Simulation summary

biaxially strained (+3.0%) clean Si(001)-(2×1), reaction Ge (adatom) + Si (top layer) → Ge (top layer) + Si (adatom) (an adatom's exchange into the top layer), 2.51 nm² surface cell; transition-state theory on HSE06-D3(BJ)//r²SCAN+rVV10 (remark: not checked against measurements; a bare dimer is flat rather than buckled in some state; on this stretched face a flat dimer may be lower); log10 of the rate constant of crossing the barrier in s⁻¹ (from the start of the path, 400 °C): 2.2; log10 of the rate constant of crossing the barrier in s⁻¹ (from the start of the path, 600 °C): 4.7; log10 of the rate constant of crossing the barrier in s⁻¹ (from the start of the path, 800 °C): 6.2; log10 of the rate constant of crossing the barrier in s⁻¹ (from the start of the path, 1000 °C): 7.3
amorphous InGaZnO4 with an areal OH density of 6.9 groups/nm², reaction O-SiH2I* + H2O → O-SiH2(OH)* + HI (co-reactant's ligand exchange; following O-H* + SiH2I2 → O-SiH2I* + HI; the grafted Si is bonded to one O of the surface), 1.16 nm² surface cell; transition-state theory on HSE06-D3(BJ)//r²SCAN+rVV10 (remark: r2SCAN+rVV10 missed its lab check on barriers; a higher saddle may lie on the way; a lower path may exist; one patch of a glass that a learned potential made; the products lie above the transition state); log10 of the rate constant of crossing the barrier in s⁻¹ (from an intermediate, 400 °C): 6.6
otherwise H-covered Si(001) with a (2×1) reconstruction, reaction SiH3Cl(g) → SiH2Cl* + H* (dissociative adsorption) at the two atoms of one dimer (bare Si and bare Si), 2.36 nm² surface cell; transition-state theory on rev-vdW-DF2//r²SCAN+rVV10 (remark: r2SCAN+rVV10 missed its lab check on barriers); log10 of the rate constant of crossing the barrier in s⁻¹ (from the adsorbed state, 800 °C): 11.6; log10 of the rate constant of crossing the barrier in s⁻¹ (from the adsorbed state, 1000 °C): 11.7
α-cristobalite SiO2(101) with single silanols (one OH per surface Si) at 4.9 per nm², reaction O-SiMe3* + GaMe3 → O-GaMe2* + SiMe4 (inhibitor's displacement; following O-H* + SiMe3(NMe2) → O-SiMe3* + HNMe2; the grafted Si is bonded to one O of the surface), 1.63 nm² surface cell; transition-state theory on rev-vdW-DF2//r²SCAN+rVV10 (remark: not checked against measurements); log10 of the rate constant of crossing the barrier in s⁻¹ (from the adsorbed state, 100 °C): -22.2; log10 of the rate constant of crossing the barrier in s⁻¹ (from the adsorbed state, 200 °C): -15.0; log10 of the rate constant of crossing the barrier in s⁻¹ (from the adsorbed state, 300 °C): -10.3; log10 of the rate constant of crossing the barrier in s⁻¹ (from the adsorbed state, 400 °C): -7.0
(0001) surface of β-Si3N4 covered by 6.0 NH2 and 6.0 NH per nm², reaction N-H* + SiH2I2 → N-SiH2I* + HI (first ligand exchange), 1.50 nm² surface cell; transition-state theory on rev-vdW-DF2//r²SCAN+rVV10 (remark: r2SCAN+rVV10 missed its lab check on barriers; the products lie above the transition state); log10 of the rate constant of crossing the barrier in s⁻¹ (from the adsorbed state, 300 °C): 10.6; log10 of the rate constant of crossing the barrier in s⁻¹ (from the adsorbed state, 400 °C): 10.9
clean Si(001)-2×1, with one Sn atom just under the site, reaction SiH3CH3(g) → SiH2CH3* + H* (dissociative adsorption) at the two atoms of one dimer (bare Si and bare Si), 2.36 nm² cell; transition-state theory on r²SCAN+rVV10 (remark: this method missed its lab check on barriers); log10 of the rate constant of crossing the barrier in s⁻¹ (from the adsorbed state, 800 °C): 11.0; log10 of the rate constant of crossing the barrier in s⁻¹ (from the adsorbed state, 1000 °C): 11.2
otherwise H-covered 4H-SiC(0001), reaction SiH2(g) + CH3* → CH2(SiH3)* (insertion in a surface bond) at a surface Si atom, a neighbouring Si bears H, 0.98 nm² cell; transition-state theory on HSE06-D3(BJ)//r²SCAN+rVV10 (remark: not checked against measurements); log10 of the rate constant of crossing the barrier in s⁻¹ (from the adsorbed state, 1100 °C): 9.2
clean (110) face of InP, reaction Mg(C5H5)2(g) → MgC5H5* + C5H5* (dissociative adsorption; MgC5H5 goes to the In atom and C5H5 to the P atom) at two top atoms that surface each other across a trough (bare In and bare P), 1.47 nm² surface cell; transition-state theory on rev-vdW-DF2//r²SCAN+rVV10 (remark: r2SCAN+rVV10 missed its lab check on barriers; a lower path may exist); log10 of the rate constant of crossing the barrier in s⁻¹ (from an intermediate, 400 °C): 3.5; log10 of the rate constant of crossing the barrier in s⁻¹ (from an intermediate, 550 °C): 5.0; log10 of the rate constant of crossing the barrier in s⁻¹ (from an intermediate, 700 °C): 6.0
clean silicon (001) 2×1 surface with one gallium atom just beneath the site, reaction SiH4(g) → SiH3* + H* (dissociative adsorption) at the two atoms of one dimer (bare Si and bare Si), 2.36 nm² surface cell; transition-state theory on HSE06-D3(BJ)//r²SCAN+rVV10 (remark: r2SCAN+rVV10 missed its lab check on barriers); log10 of the rate constant of crossing the barrier in s⁻¹ (from the adsorbed state, 800 °C): 10.4; log10 of the rate constant of crossing the barrier in s⁻¹ (from the adsorbed state, 1000 °C): 10.7
Ir(111) with 1.0 F per nm² on its terrace, etch step *IrF3 + *F → IrF4(g) (the Ir is an adatom, and takes F from the terrace), 1.02 nm² cell; transition-state theory on rev-vdW-DF2//r²SCAN+rVV10 (remark: not checked against measurements; a higher saddle may lie on the way; a structure isn't fully relaxed; the products lie above the transition state); log10 of the rate constant of crossing the barrier in s⁻¹ (25 °C): -1.1; log10 of the rate constant of crossing the barrier in s⁻¹ (250 °C): 4.7; log10 of the rate constant of crossing the barrier in s⁻¹ (600 °C): 7.8
H-terminated Ge(001)-(2×1) under −1.5% in-plane strain, reaction H* + H* → H2(g) (recombinative desorption) at the two atoms of one dimer (Ge-H and Ge-H), 2.48 nm² surface cell; transition-state theory on RPBE//r²SCAN+rVV10 (remark: r2SCAN+rVV10 missed its lab check on barriers); log10 of the rate constant of crossing the barrier in s⁻¹ (300 °C): -2.6; log10 of the rate constant of crossing the barrier in s⁻¹ (400 °C): -0.2; log10 of the rate constant of crossing the barrier in s⁻¹ (500 °C): 1.7
H-terminated GaN(0001) apart from the reaction site, reaction NH2* + H* → NH* + H2(g) (elimination from an adsorbed fragment; the group's H leaves with the other site's H) at two neighbouring top atoms (Ga-NH2 and Ga-H), three out of four top-layer atoms carry H, 1.05 nm² simulation cell; transition-state theory on ωB97M-V//r²SCAN+rVV10 (remark: not checked against measurements; the surface rearranged as it relaxed); log10 of the rate constant of crossing the barrier in s⁻¹ (700 °C): 3.3; log10 of the rate constant of crossing the barrier in s⁻¹ (900 °C): 5.0; log10 of the rate constant of crossing the barrier in s⁻¹ (1100 °C): 6.3
GaP (001) (2x4 mixed-dimer reconstruction, otherwise clean), reaction C2H5* → H* + C2H4(g) (β-hydride elimination; the group's β H atom goes to a surface P atom that is bonded to its site) at the two atoms of one dimer (Ga-C2H5 and bare P), 2.36 nm² surface cell; transition-state theory on r²SCAN+rVV10 (remark: not checked against measurements); log10 of the rate constant of crossing the barrier in s⁻¹ (400 °C): 6.1; log10 of the rate constant of crossing the barrier in s⁻¹ (550 °C): 7.4; log10 of the rate constant of crossing the barrier in s⁻¹ (700 °C): 8.3